Calculated properties

Q: What does r2SCAN with HSE06's shift give for a-Zn0.5W0.2Ge0.16Ga0.14O1.63 (remark: a learned potential made the glass)?
A: The computed Tauc gap is 4.10 eV and the optical constant n at 633 nm is 1.935.

Task: estimate the r2SCAN with HSE06's shift result for a-Zn0.5Ge0.25W0.2Si0.05O1.7 (remark: a learned potential made the glass).
Answer: computed Tauc gap 4.24 eV and optical constant n at 633 nm 1.870

Task: estimate the r2SCAN meta-GGA result for a-Si0.5Ta0.24Hf0.21Zr0.05O2.12 (remark: a learned potential made the glass).
Answer: static dielectric constant 8.24

Task: estimate the r2SCAN with HSE06's shift result for a-Si0.68K0.26Mg0.06O1.55 (remark: a learned potential made the glass).
Answer: computed Tauc gap 6.12 eV and optical constant n at 633 nm 1.488

Task: estimate the r2SCAN with HSE06's shift result for a-Se0.47Sb0.35Te0.1Ge0.08 (remark: a learned potential made the glass).
Answer: optical constant n at 1550 nm 3.595

Task: estimate the r2SCAN with HSE06's shift result for amorphous Si69Al31 oxynitride with 65% N (remark: a learned potential made the glass).
Answer: computed Tauc gap 4.94 eV and optical constant n at 633 nm 1.889

Task: estimate the r2SCAN+rVV10 result for a-Zr0.5Bi0.25Nb0.25O2 (remark: a learned potential made the glass).
Answer: mass density ρ_m 6.007 g/cm^3, Young's modulus 92.3 GPa, average number of nearest neighbors per cation 5.99, mean bond length 2.132 Å and formation energy per atom (E_form) -2.95 eV atom⁻¹

Task: estimate the r2SCAN+rVV10 result for a-Si0.5La0.29Ti0.16Y0.05O1.83 (remark: a learned potential made the glass).
Answer: mass density ρ_m 4.036 g/cm^3, Young's modulus 79.7 GPa, average number of nearest neighbors per cation 5.34, mean bond length 2.085 Å and formation energy per atom (E_form) -3.33 eV atom⁻¹